A neutral N atom on Si's site in Br/Si(001)-(2×1) (2.36 nm² cell) was studied in rev-vdW-DF2//r²SCAN+rVV10 (remark: r2SCAN+rVV10 missed its lab check), where its segregation energy from layer 9 to the outermost layer with the Br at that surface site desorbed as ½ Br2, negative if favored equals -0.29 eV.